First-principles data

formula  space group  case  method  calculated energy gap [eV]
Ti3Ru  Immm  -  HSE06  0.00
tetragonal Pd5BiSe2  I4/mmm, No. 139  sheet, 2 layers  HSE06+D3(BJ)  0.00